First-principles data

We ran HSE06 configuration-coordinate curves, with band edges from PBE+U shifted to HSE06 on the Ba impurity in a 6 nm Ga₂₃In₁₃N₃₆ layer and found that its electron capture barrier is 0.0953 eV.